Calculated properties

r2SCAN-D4//ωB97X-D3(BJ) gives the gas-phase dissociative electron attachment e⁻ + ZrF4(NHMe2) → ZrF3(NHMe2)⁻ + F (remark: not checked against measurements) a thermochemical onset at 0 K of 6.49 eV.